- Hf2SiN4 (I-42d), -1.2% biaxial strain in the (001) plane: DFT (PBE) strain along the (001) plane normal 0.927 %
- tetragonal ScBa2NbO6 (#123), (001) plane strained biaxially by -1.6%: DFT (r2SCAN) strain along the (001) plane normal 1.052 %
- KNi2Se2 (I4/mmm), +2.4% biaxial strain in the (001) plane: DFT (PBEsol) strain along the (001) plane normal -3.322 %
- FePtNi6 (P4/mmm), -1.5% biaxial strain in the (001) plane: DFT (PBEsol) strain along the (001) plane normal 1.744 %
- Mn3AgN (P-4m2), -1.5% biaxial strain in the (001) plane: DFT (PBE) strain along the (001) plane normal 1.032 %
- anatase titanium(IV) oxide (#141), (001) plane strained biaxially by -2%: DFT (PBEsol) strain along the (001) plane normal 3.327 %
- tetragonal LuCu4Al8 (#139), (001) plane strained biaxially by +1%: DFT (r2SCAN) strain along the (001) plane normal -0.454 %
- CrCoAs (P4/nmm), +4.5% biaxial strain in the (001) plane: DFT-LDA strain along the (001) plane normal -2.874 %